Computed values

With DFT (r2SCAN), we obtain for strontium lanthanum iridium germanide (SrLaIr4Ge4) (space group P4/mmm) a plasma frequency of 3.90 eV, a rms Fermi velocity of 5.33 ×10⁵ m/s, a resistivity times mean free path of 18.7 ×10⁻¹⁶ Ω m², a lowest plasma frequency of 3.19 eV, a highest plasma frequency of 5.02 eV and a resistivity times mean free path along best axis of 11.3 ×10⁻¹⁶ Ω m².
With DFT (r2SCAN), we obtain for strontium aluminum silicide (Sr4Al3Si) (space group Pmm2) a plasma frequency of 2.30 eV, a rms Fermi velocity of 3.06 ×10⁵ m/s, a resistivity times mean free path of 31.6 ×10⁻¹⁶ Ω m², a lowest plasma frequency of 1.42 eV, a highest plasma frequency of 2.74 eV and a resistivity times mean free path along best axis of 24.6 ×10⁻¹⁶ Ω m².
Calculations on the La-Zr-Cu compound La2ZrCu (space group Cmmm) with DFT (r2SCAN) yield a plasma frequency of 2.33 eV, a rms Fermi velocity of 2.51 ×10⁵ m/s, a resistivity times mean free path of 25.3 ×10⁻¹⁶ Ω m², a lowest plasma frequency of 2.21 eV, a highest plasma frequency of 2.39 eV and a resistivity times mean free path along best axis of 21.8 ×10⁻¹⁶ Ω m².
With DFT (r2SCAN), we obtain for CaPd2Zn3 (space group P6/mmm) a plasma frequency of 5.98 eV, a rms Fermi velocity of 7.77 ×10⁵ m/s, a resistivity times mean free path of 11.4 ×10⁻¹⁶ Ω m², a lowest plasma frequency of 5.10 eV, a highest plasma frequency of 7.44 eV and a resistivity times mean free path along best axis of 8.45 ×10⁻¹⁶ Ω m².
Calculations on cubic Laves phase Mg2Nd with DFT (r2SCAN) yield a plasma frequency of 3.50 eV, a rms Fermi velocity of 3.63 ×10⁵ m/s and a resistivity times mean free path of 15.5 ×10⁻¹⁶ Ω m².
Calculations on erbium silicide (Er5Si3) (space group P6_3/mcm) with DFT (r2SCAN) yield a plasma frequency of 1.86 eV, a rms Fermi velocity of 2.56 ×10⁵ m/s, a resistivity times mean free path of 40.5 ×10⁻¹⁶ Ω m², a lowest plasma frequency of 1.82 eV, a highest plasma frequency of 1.94 eV and a resistivity times mean free path along best axis of 33.7 ×10⁻¹⁶ Ω m².
Calculations on the V-Fe-Ir compound VFeIr2 (space group P4/mmm) with DFT (r2SCAN) yield a plasma frequency of 5.31 eV, a rms Fermi velocity of 3.94 ×10⁵ m/s, a resistivity times mean free path of 7.85 ×10⁻¹⁶ Ω m², a lowest plasma frequency of 4.72 eV, a highest plasma frequency of 5.58 eV and a resistivity times mean free path along best axis of 7.06 ×10⁻¹⁶ Ω m².
With DFT (r2SCAN), we obtain for LiCu2Sn (space group P63/mmc) a plasma frequency of 6.05 eV, a rms Fermi velocity of 9.95 ×10⁵ m/s, a resistivity times mean free path of 13.6 ×10⁻¹⁶ Ω m², a lowest plasma frequency of 5.97 eV, a highest plasma frequency of 6.19 eV and a resistivity times mean free path along best axis of 13.0 ×10⁻¹⁶ Ω m².